Q: What does HSE06 at r²SCAN's lattice give for the Au–F complex (Au$_{Si}$–F$_{i}$) in diamond cubic silicon in Fd-3m, No. 227 (+2 charge state, slightly distorted from C3v to Cs)?
A: The bond length F-Si (at the defect, 64-site cell, one k-point) is 1.619 Å.